Simulation summary

* monoclinic Ga$_3$InSe$_3$S (Pm), nanosheet, thickness of 2 layers: HSE06+D3 (remark: doubtful) ionization energy 6.27 eV
* (001) orthorhombic Pd$_2$Ge$_3$ surface (Pnma), t$_{film}$ = 9.5 Å: r2SCAN+SOC work function 4.61 eV
* (100) tetragonal EuHBr surface (P4/nmm), t$_{film}$ = 4.1 Å: r2SCAN meta-GGA ionization energy 3.28 eV
* hexagonal ordered ScSe$_{0.5}$S$_{0.5}$ (P6$_3$/mmc), V$_\text{Sc}$ (q = 0) center, 32 atoms per supercell: r2SCAN meta-GGA (remark: doubtful: the average over energy may be far from the value at the Fermi level itself, and can even change the other way) density of states within about 0.4 eV of the Fermi level 0.407 states/eV per atom
* hexagonal Au$_3$Ir$_2$Hf$_3$ (P$\bar{6}$2m): vdW-DF2 (remark: doubtful) density of states within about 0.4 eV of the Fermi level 0.510 states/eV per atom
* cubic Mn$_4$MoTi (F$\bar{4}$3m), Cd$_\text{Mn}$ center, 1 in every 16 substituted: PET-OMat-S (machine-learned potential) substitution energy 2.30 eV
* orthorhombic ZrSc$_3$N$_4$ (Cmmm), V$_\text{Zr}$ (q = 0) center, 32-atom simulation cell, with respect to the elemental phases: BEEF-vdW (remark: doubtful: it includes the strain energy of another functional's geometry) formation energy 5.05 eV
* Ag5Pd3 (C2/m): r2SCAN meta-GGA density of states within about 0.4 eV of the Fermi level 0.353 states/eV per atom, energy of mixing from Ag and Pd in the P63/mmc structure -75.54 meV/atom
* tetragonal CuCaBN (P4/nmm): HSE06 hybrid DFT density of states within about 0.4 eV of the Fermi level 0.216 states/eV per atom
* cubic Mn (Pm$\bar{3}$n): HSE06 hybrid DFT density of states within about 0.2 eV of the Fermi level 1.191 states/eV per atom
* ordered In$_{0.25}$Ga$_{0.75}$Se, Al$_\text{Ga}$ center (site 3 of 3) in a sheet, 1 in every 12 substituted: PBEsol+D3(BJ) (remark: doubtful: it includes the strain energy of another functional's geometry) substitution energy -0.26 eV
* Mg3BN3 (P63/m), (0001) surface, 4.5 Å film: HSE06 hybrid DFT mean distance to the nearest neighbour 1.754 Å, distance between the film's outermost nuclei 2.522 Å, shortest distance between two atoms 1.517 Å
* tetragonal Cd$_2$RaP$_2$ (I4/mmm), V$_\text{Cd}$ (q = 0) center, 25 atoms per supercell: HSE06 hybrid DFT calculated widest gap near the Fermi level 1.049 eV, calculated gap between filled and empty levels 0.000 eV
* Ga$_2$Au, slab model of the (111) surface, t ≈ 10 Å, outermost Ga atoms replaced with In: DFT (PBEsol) work function 4.03 eV
* trigonal Ag$_7$Au$_2$ (P$\bar{3}$1m), Ni$_\text{Au}$ center, 16.7% Ni-doped: r2SCAN+SOC (remark: doubtful) density of states within about 0.4 eV of the Fermi level 0.286 states/eV per atom
* (100) monoclinic In$_2$Ag$_2$Au$_3$ surface (C2/m), t$_{film}$ = 17.7 Å: r2SCAN meta-GGA work function 4.40 eV
* tetragonal ZnMn$_2$Zr$_3$ (P4/mmm): SevenNet-l3i5 (machine-learned potential) lowest optical phonon at the zone centre (negative if imaginary) 22.12 cm⁻¹
* orthorhombic Ni$_2$Cu$_2$PdSc (Imm2): N12-SX calculated band gap 0.00 eV
* orthorhombic Rh$_2$LaP$_2$ (Fmmm): HSE06 hybrid DFT density of states within about 0.4 eV of the Fermi level 0.284 states/eV per atom
* orthorhombic NbCa$_5$N$_4$F$_2$ (Amm2), V$_\text{Ca}$ (q = 0) center (4-fold site), 36 atoms per supercell: DFT-LDA density of states within about 0.4 eV of the Fermi level 0.088 states/eV per atom
* W2SSeTe2 (P3m1), P dopant on a Se site, 1 in 4: SevenNet-l3i5 (machine-learned potential) (remark: doubtful: it includes the strain energy of another functional's geometry) substitution energy 0.35 eV
* orthorhombic NiCoFe (Pnma): HISS density of states within about 0.4 eV of the Fermi level 0.252 states/eV per atom, spin polarisation near the Fermi level -14.08 %, largest spin moment on one atom 3.193 μB
* orthorhombic Sb$_2$S$_3$, Si$_\text{Sb}$ center (3-fold site), 1 in every 16 substituted: BEEF-vdW (remark: doubtful: it includes the strain energy of another functional's geometry) substitution energy 0.49 eV
* monoclinic Al$_3$InAsSb$_3$ (Pm), Ga$_\text{Al}$ center (next to 1 As and 3 Sb), 1 in every 12 substituted: GW (G0W0 from r2SCAN) calculated widest gap near the Fermi level 0.869 eV, calculated gap between filled and empty levels 0.869 eV